Simulation summary

According to PET-OMat-S (machine-learned potential), Ir2O8RuV in Immm, #71 (remark: doubtful: the cell and its end members may not have kept one structure) has a RuIrO4–VIrO4 mixing energy (Cmmm endmembers as reference) of -2.411 meV atom⁻¹.